Calculated properties

The reaction Si2H6(g) + H* → SiH3* + SiH4(g) (exchange with a surface group; the molecule's Si atom gives one of its own H atoms to the leaving group, and takes the surface's) at a surface Si atom on H-terminated Si(001)-(2×1) under −3.0% biaxial strain (surface cell area 2.22 nm²) was studied in ωB97M-V//r2SCAN+rVV10 with a CCSD(T) cluster correction (remark: not checked against measurements), where its adsorption energy before reaction (negative if bound) equals -0.42 eV, its reaction energy (from the separated reactants to the separated products) equals -0.33 eV, its reaction energy (from the separated reactants to the adsorbed products, before desorption) equals -0.53 eV and its desorption energy of the gaseous product equals 0.19 eV. Within HSE06-D3(BJ)//r2SCAN+rVV10, the reaction SiCl2(g) + H* → SiHCl2* (insertion in a surface bond) at a surface Si atom on H-passivated Si(001)-(2×1) with one Ge atom immediately below the reaction site (surface cell area 2.36 nm²) (remark: not checked against measurements) is found to have an adsorption energy before reaction (negative if bound) of -0.93 eV and a reaction energy (from the separated reactants to the product) of -2.15 eV. The etch step (*O)3SiH + H2O(g) → (*O)3Si(OH) + H2(g) (H2O replacing H) on (101)-oriented α-cristobalite SiO2 with 4.9 single surface silanol groups per square nanometer (1.63 nm² supercell) was studied in HSE06-D3(BJ)//r2SCAN+rVV10 with a CCSD(T) cluster correction (remark: not checked against measurements), where its adsorption energy before reaction (negative if bound) equals -0.71 eV, its reaction energy (from the separated reactants to the separated products) equals -1.10 eV, its reaction energy (from the separated reactants to the adsorbed products, before desorption) equals -1.17 eV and its desorption energy of the gaseous product equals 0.07 eV. Within rev-vdW-DF2//r2SCAN+rVV10, the etch step (*N)2SiF2 + H2O(g) → (*N)SiF2(OH) + *NH (H2O breaking the Si-N back bond; once the site has reacted with 1 HF) on Si3N4 (amorphous, surface NH2: 4.3 nm⁻², surface NH: 4.3 nm⁻²) (attack on the 1.73 Å bond of the Si with pre-reaction bonds to F (1.59, 1.61 Å) and N (1.73, 1.75 Å), in a cell of 1.16 nm²) (remark: not checked against measurements; one patch of a glass that a learned potential made; one site of one small amorphous model; the surface is metastable, as it has a lower form) is found to have an adsorption energy before reaction (negative if bound) of -0.43 eV and a reaction energy (from the separated reactants to the product, at the best site found) of -1.02 eV.